formula	space group	case	functional	remark	result
InGaZnO4 (amorphous, quench rate = 3 K/ps)	-	O atom (bonded to 2 In and 1 Zn; 1.54 Å from the defect) at interstitial H (charge -1; as a hydroxyl; nearest metals Ga at 2.3 Å, Zn at 2.4 Å, Zn at 2.5 Å, Zn at 2.6 Å and In at 2.6 Å)	DFT-r2SCAN	not checked against measurements; a learned potential made the glass; it may ionize in a larger cell; metals trap two of the electrons, and in HSE06 such forms are almost never as stable as charge +1; without the cell's charged background, about 0.2 eV higher per unit of positive charge; with the core hole its sign may differ	initial-state oxygen 1s core-electron binding energy minus its mean value in the film without defects -0.37 eV; defect-induced initial-state shift in the O 1s binding energy of the same atom 0.03 eV
a-ZrO2/a-SiO2 stack	-	Si atom (bonded to 3 O at 1.54 to 1.56 Å; 2.2 Å from the defect's centre; 3.6 Å into the amorphous SiO2 from the interface) at an O vacancy (charge +2; 3.1 Å into the amorphous SiO2 from the interface) in a stack	r²SCAN ΔSCF on HSE06 geometries	atoms' shifts narrowly missed their lab check; one small model of the interface; a final state kept from drawing electrons into an empty level; the frozen core made Si's shifts 12% too large in test molecules	Si 2p BE shift (reference: mean peak position inside the amorphous SiO2, defect absent) 2.07 eV
CaF2	Fm-3m	Na on Ca's site, net spin 1 μB at charge 0 and 0 μB at charge -1	DFT-r2SCAN	this method missed its lab check	(-1/0) thermodynamic transition level above the valence band edge 0.26 eV; (-1/0) thermodynamic transition level below the conduction band edge 7.78 eV
ordered Ga0.75Al0.25P	P-43m, No. 215	Y-for-Al substitution, ordered phase of the alloy	DD-RSH-CAM	-	only thermodynamically stable charge state 0.00 e
wet-chemical oxidation of the Si-C bond in a SiOCH low-k dielectric (Si(OH)F2-CH3 cluster) by aqueous H2SO5	-	3 extra explicit H2O, preassociated etchant at 1 mol/L, multistep oxidation	ωB97M-V/SMD//B3LYP-D4	this method missed its lab check; B3LYP-D4 and ωB97M-V disagree, so the saddle may be misplaced; probably too high, as this functional overestimates saddles with a long O-O bond	gas-phase electronic energy component of the Gibbs free energy of activation at 25 °C 128.4 kJ mol⁻¹; implicit solvation contribution to the free energy barrier at 25 °C -16.3 kJ mol⁻¹; contribution of the zero-point energy change to the free energy of activation at 25 °C -8.8 kJ mol⁻¹; thermal enthalpy correction to ΔG‡ (excluding ZPE) at 25 °C 0.4 kJ mol⁻¹; contribution of the entropy of activation to ΔG‡ at 25 °C (−TΔS‡) 50.3 kJ mol⁻¹
ZrSi2	Cmcm, No. 63	Re-for-Zr substitution	DFT-r2SCAN	not checked against measurements	dissolution energy of Re with elemental bulk Re and Zr as reference states 3.43 eV
ZrN	Fm-3m, No. 225	relaxed (110)[1-10] shear, constant hydrostatic P = 8 GPa, stress and strain measured from the pressurized state	DFT-r2SCAN	past the first instability in r2SCAN	stiffness of the softest long-wavelength acoustic mode at a shear strain of 14% 59.8 GPa; stiffness of the softest long-wavelength acoustic mode at a shear strain of 17.5% 22.8 GPa
amorphous SiO2 with 4.1 OH per nm²	-	band of the rock of CH3 bonded to Si (the 2nd highest in wavenumber of 3 such; one mode per cell) at the reacting site after the step O-H* + O-SiMe2(NMe2)* → (O)2SiMe2* + HNMe2 (earlier: SiMe2(NMe2)2 binds at O-H and loses NMe2 as HNMe2), 1.5 nm² cell	r²SCAN+rVV10	one small patch, and a learned potential made the glass; the product may have lower forms	share of the assigned vibration in the band 68 %
gaseous Mo(vtms)(CO)4	-	name: tetracarbonyl(vinyltrimethylsilane)molybdenum	binary-encounter-Bethe (BEB) theory on Hartree-Fock orbitals with an ωB97M-V threshold	not checked against measurements; a structure keeps a stray imaginary mode	Maxwellian-averaged ionization rate coefficient at an electron temperature of 2 eV 1.2e-15 m³/s; Maxwellian-averaged ionization rate coefficient at an electron temperature of 3 eV 7.3e-15 m³/s; Maxwellian-averaged ionization rate coefficient at an electron temperature of 5 eV 4.1e-14 m³/s; Maxwellian-averaged ionization rate coefficient at an electron temperature of 10 eV 2e-13 m³/s
TiN	Fm-3m	ordered alloy with F on 1 of 8 N sites, neutral Ti8N7F cell of symmetry Fm-3m, in tension along [100], other stresses relaxed	DFT-r2SCAN	-	volumetric strain at a tensile strain of 1% 0.6 %; volumetric strain at a tensile strain of 2.5% 1.5 %; volumetric strain at a tensile strain of 5% 3.1 %; volumetric strain at a tensile strain of 7.5% 4.8 %; volumetric strain at a tensile strain of 10% 6.3 %; volumetric strain at a tensile strain of 12.5% 7.8 %
bare Si(001)-2×1	-	reaction H2O(g) → OH* + H* (dissociative adsorption) at facing atoms of two dimer rows (bare Si and bare Si), 2.36 nm² supercell	HSE06-D3(BJ)//r²SCAN+rVV10	its k-points omit Γ, so the gap may be too wide	theoretical thin-slab band gap with surface states for the starting surface 0.94 eV; pre-reaction HOMO level of the slab relative to E_vac -5.49 eV; E_LUMO of the slab vs. vacuum (before the step) -4.55 eV; theoretical thin-slab band gap including surface states at the transition state 0.65 eV
monoclinic ZrO2	P2_1/c, No. 14	defect pair of a Cl-for-O substitution and a La-for-Zr substitution, charge +2, on the O site with 3 Zr at 2.05 to 2.16 Å, atom: Zr with 6 O at 2.01 to 2.22 Å and 1 Cl at 2.51 Å, 2.4 Å from the defect	PBEsol ΔSCF on r²SCAN geometries	such values missed their lab check, which had only other elements	Zr 3d binding energy shift with respect to the pristine bulk 0.53 eV